Computed values

- [RuBr$_2$(H$_2$O)$_4$]⁺ cation in water, doublet state, octahedral geometry: B3LYP-D4/C-PCM with 12 explicit outer waters mean bond length from Ru to Br 2.520 Å, mean bond length from Ru to water 2.087 Å, number of hydrogen bonds donated to the outer waters 8, number of hydrogen bonds accepted from the outer waters 3